DFT results

Formula, Symmetry, System, Method, Result, measured
Pt2NiGe2, "Amm2, orthorhombic", -, DFT (PBE), lattice constant a 7.502 Å; lattice constant b 3.472 Å; lattice constant c 11.95 Å; density 12.68 g/cm³; mean distance to the nearest neighbour 2.503 Å; shortest distance from Ge to its first shell of neighbours 2.455 Å, -
Ba2ZrTiO6, "P4/mmm, tetragonal", -, DFT (PBEsol), lattice constant a 5.756 Å; lattice constant c 4.103 Å; density 6.227 g/cm³; mean distance to the nearest neighbour 2.178 Å; shortest distance from Ti to its first shell of neighbours 1.975 Å; longest distance from Ti to its first shell of neighbours 2.051 Å, -
TaMo3S4Se4, "P3m1, trigonal", -1% biaxial strain in the (0001) plane, rev-vdW-DF2, lattice constant a 3.237 Å; lattice constant c 25.36 Å; density 6.585 g/cm³; mean distance to the nearest neighbour 2.486 Å; shortest distance from Ta to its first shell of neighbours 2.567 Å; longest distance from Ta to its first shell of neighbours 2.568 Å, -
HT-clinoenstatite MgSiO3, -, -1.5% biaxial strain in the (001) plane, DFT (r2SCAN), lattice constant a 9.915 Å; lattice constant b 8.571 Å; lattice constant c 5.329 Å; density 3.168 g/cm³; mean distance to the nearest neighbour 1.688 Å; shortest distance from Mg to its first shell of neighbours 1.980 Å, "unstrained MgSiO3 (enstatite, Pbca): density = 3.194 g/cm³ (298 K, X-ray diffraction)"
AgNiAsBr, "R3m, rhombohedral", at 3 GPa, DFT (PBE), lattice constant a 3.495 Å; lattice constant c 21.93 Å; density 6.901 g/cm³; mean distance to the nearest neighbour 2.492 Å; shortest distance from Ni to its first shell of neighbours 2.381 Å; longest distance from Ni to its first shell of neighbours 2.556 Å, -
Ba2HgZnO4, "P4/mmm, tetragonal", -, DFT (PBEsol), lattice constant a 3.988 Å; lattice constant c 9.226 Å; density 6.844 g/cm³; mean distance to the nearest neighbour 2.171 Å, -
PdNi3Sn4, "Pm, monoclinic", +1% biaxial strain in the (100) plane, DFT (PBEsol), lattice constant a 5.867 Å; lattice constant b 3.848 Å; lattice constant c 6.058 Å; density 9.196 g/cm³; mean distance to the nearest neighbour 2.554 Å; shortest distance from Sn to its first shell of neighbours 2.497 Å, -
Al2PAs, R3m, at 1 GPa, DFT (PBE), lattice constant a 3.954 Å; lattice constant c 19.38 Å; density 3.035 g/cm³; mean distance to the nearest neighbour 2.399 Å; shortest distance from P to its first shell of neighbours 2.376 Å; longest distance from P to its first shell of neighbours 2.403 Å, -
BaCo2Bi2O, "P4/mmm, tetragonal", -, DFT (PBE), lattice constant a 3.835 Å; lattice constant c 9.234 Å; density 8.428 g/cm³; mean distance to the nearest neighbour 2.525 Å; shortest distance from Co to its first shell of neighbours 1.917 Å; longest distance from Co to its first shell of neighbours 1.917 Å, -
Ta3VSe8, -, sheet, DFT-LDA, lattice constant a 3.372 Å; lattice constant b 11.64 Å; mean distance to the nearest neighbour 2.506 Å; height between the outermost atoms 3.384 Å, -
Si4C3Ge, "Cm, monoclinic", +1% uniaxial strain along [001], DFT (PBEsol), lattice constant a 10.97 Å; lattice constant b 3.158 Å; lattice constant c 5.855 Å; density 3.668 g/cm³; mean distance to the nearest neighbour 1.949 Å; shortest distance from Si to its first shell of neighbours 1.868 Å, -
Al5BN6, "P3m1, trigonal", -, DFT (PBEsol), lattice constant a 3.036 Å; lattice constant c 14.66 Å; density 3.261 g/cm³; mean distance to the nearest neighbour 1.804 Å, -